Crystal	Symmetry	Case	Functional	Result
As3Rh4Tl	Imm2	-	r²SCAN	formation enthalpy -0.45 eV per atom
CrLaS3	Cmcm	-	r²SCAN	formation enthalpy -1.76 eV per atom
Li2CaAs2	I4/mmm	-	r2SCANh	net magnetic moment μ 0.00 μB per atom
Cl4Fe2O	Cmc21	transition: Néel	r2SCAN+U+rVV10 fit to orders	Weiss constant from a fit to ordered spin states -1160 K; spin-wave bandwidth (total-energy mapping method) 104 meV; magnon velocity from energy mapping 30.4 km s⁻¹
CuSb2Te4Tl	Cmc21	temperature: 300, doping: 20	r²SCAN	two-signed Seebeck coefficient S (T = 300 K) 0 μV K⁻¹
Rb2AgCuCl6	Fm-3m	-	r2SCAN+rVV10	ρ 3.85 g/cm³; energy relative to competing phases 3 meV/atom; cohesive energy 3.09 eV per atom; Fermi-level density of states 0.24 per eV per atom
Pd9Se	Cmmm	-	GGA-PBE	ρ 10.76 g/cm³; energy relative to competing phases 15 meV/atom; cohesive energy 3.67 eV per atom; Fermi-level density of states 1.30 per eV per atom
Ce3NiSb6	C2/m	-	r²SCAN	formation enthalpy -0.89 eV per atom
CoFe2Se4	I-4	-	r2SCAN+rVV10	net magnetic moment μ 0.43 μB per atom
Na2Mn3Cl8	R-3m	-	r2SCAN+U	ρ 2.61 g/cm³; energy relative to competing phases 0 meV/atom
CoCr5O9	P-1	-	r2SCAN+U	incompressibility 230 GPa
KIn(CN2)2	C2/m	-	an optimally tuned hybrid (PBE-based)	tuned fraction of short-range exact exchange 29.9 %; Wannier function spread (tuning orbital) 3.27 Å²
Cs2Na2HfTe4	C222	-	HSE	calculated electronic band gap 2.72 eV
Li2TcCl6	P-31c	-	r²SCAN	formation enthalpy -1.48 eV per atom
K2Pt5Cl12	P-1	-	HSE	calculated electronic band gap 2.68 eV
hexagonal Laves phase GdRe2	-	-	r²SCAN	site magnetic moment (max.) 7.11 μB; magnetization 1.44 T; abs(P(EF)) 19 %; energy gain of the FM state over the most stable alternative spin configuration 13 meV per magnetic atom